According to GGA-PBEsol, tetragonal Mg2Ga5 (space group I4/mmm) (r2SCAN-optimized geometry) has a Sharvin conductance per unit area through the (001) plane of 0.318 ×10¹⁵ S/m², a Sharvin conductance per unit area through the (100) plane of 0.466 ×10¹⁵ S/m², a Sharvin conductance per unit area through the (110) plane of 0.460 ×10¹⁵ S/m², a Sharvin conductance per unit area through the (101) plane of 0.390 ×10¹⁵ S/m² and a Sharvin conductance per unit area through the (111) plane of 0.416 ×10¹⁵ S/m².
According to r²SCAN with spin–orbit coupling, γ-ZrH (r2SCAN-optimized geometry) has a Sharvin conductance per unit area through the (001) plane of 0.716 ×10¹⁵ S/m², a Sharvin conductance per unit area through the (100) plane of 0.400 ×10¹⁵ S/m², a Sharvin conductance per unit area through the (110) plane of 0.402 ×10¹⁵ S/m², a Sharvin conductance per unit area through the (101) plane of 0.541 ×10¹⁵ S/m² and a Sharvin conductance per unit area through the (111) plane of 0.497 ×10¹⁵ S/m².
At the LAK level, L21 ScAg2In (r2SCAN-optimized geometry) shows a Sharvin conductance per unit area through the (001) plane of 0.431 ×10¹⁵ S/m², a Sharvin conductance per unit area through the (110) plane of 0.441 ×10¹⁵ S/m² and a Sharvin conductance per unit area through the (111) plane of 0.470 ×10¹⁵ S/m².
At the HSE level, Zr5AlSb3 (space group P63/mcm) (r2SCAN structure) shows a Sharvin conductance per unit area through the (0001) plane of 0.234 ×10¹⁵ S/m², a Sharvin conductance per unit area through the (10-10) plane of 0.220 ×10¹⁵ S/m², a Sharvin conductance per unit area through the (11-20) plane of 0.218 ×10¹⁵ S/m² and a Sharvin conductance per unit area through the (10-11) plane of 0.235 ×10¹⁵ S/m².
At the HSE level, hexagonal Li2Pd (space group P6/mmm) (r2SCAN-optimized geometry) (remark: the lattice has imaginary phonons at 295 K in one or more functionals) shows a Sharvin conductance per unit area through the (0001) plane of 0.824 ×10¹⁵ S/m², a Sharvin conductance per unit area through the (10-10) plane of 0.435 ×10¹⁵ S/m², a Sharvin conductance per unit area through the (11-20) plane of 0.419 ×10¹⁵ S/m² and a Sharvin conductance per unit area through the (10-11) plane of 0.717 ×10¹⁵ S/m².
At the GGA-PBEsol level, tetragonal Y3Ni4B4C3 (space group I4/mmm) (r2SCAN-optimized geometry) shows a Sharvin conductance per unit area through the (001) plane of 0.308 ×10¹⁵ S/m², a Sharvin conductance per unit area through the (100) plane of 0.396 ×10¹⁵ S/m², a Sharvin conductance per unit area through the (110) plane of 0.423 ×10¹⁵ S/m², a Sharvin conductance per unit area through the (101) plane of 0.395 ×10¹⁵ S/m² and a Sharvin conductance per unit area through the (111) plane of 0.422 ×10¹⁵ S/m².
According to HSE, C15 LaOs2 (space group Fd-3m) (r2SCAN structure) has a Sharvin conductance per unit area through the (001) plane of 0.631 ×10¹⁵ S/m², a Sharvin conductance per unit area through the (110) plane of 0.638 ×10¹⁵ S/m² and a Sharvin conductance per unit area through the (111) plane of 0.649 ×10¹⁵ S/m².
At the LAK level, tetragonal YNi4As2 (space group P4_2/mnm) (r2SCAN-optimized geometry) shows a Sharvin conductance per unit area through the (001) plane of 0.545 ×10¹⁵ S/m², a Sharvin conductance per unit area through the (100) plane of 0.383 ×10¹⁵ S/m², a Sharvin conductance per unit area through the (110) plane of 0.391 ×10¹⁵ S/m², a Sharvin conductance per unit area through the (101) plane of 0.517 ×10¹⁵ S/m² and a Sharvin conductance per unit area through the (111) plane of 0.498 ×10¹⁵ S/m².
At the r²SCAN level, TaNiTe2 (space group Pmna) (r2SCAN structure, axes c < b < a) (remark: without dispersion, so weakly bound layers or chains may lie too far apart) shows a Sharvin conductance per unit area through the (111) plane of 0.235 ×10¹⁵ S/m².
At the HSE level, tetragonal LaRu2P2 (space group I4/mmm) (r2SCAN-optimized geometry) shows a Sharvin conductance per unit area through the (001) plane of 0.653 ×10¹⁵ S/m², a Sharvin conductance per unit area through the (100) plane of 0.427 ×10¹⁵ S/m², a Sharvin conductance per unit area through the (110) plane of 0.424 ×10¹⁵ S/m², a Sharvin conductance per unit area through the (101) plane of 0.488 ×10¹⁵ S/m² and a Sharvin conductance per unit area through the (111) plane of 0.462 ×10¹⁵ S/m².
According to GGA-PBEsol, orthorhombic Mo2CoB2 (space group Immm) (r2SCAN-relaxed structure, a < b < c) has a Sharvin conductance per unit area through the (111) plane of 0.715 ×10¹⁵ S/m².
According to GGA-PBEsol, L10 PtHg (r2SCAN-optimized geometry) has a Sharvin conductance per unit area through the (001) plane of 0.806 ×10¹⁵ S/m², a Sharvin conductance per unit area through the (100) plane of 0.599 ×10¹⁵ S/m², a Sharvin conductance per unit area through the (110) plane of 0.517 ×10¹⁵ S/m², a Sharvin conductance per unit area through the (101) plane of 0.608 ×10¹⁵ S/m² and a Sharvin conductance per unit area through the (111) plane of 0.586 ×10¹⁵ S/m².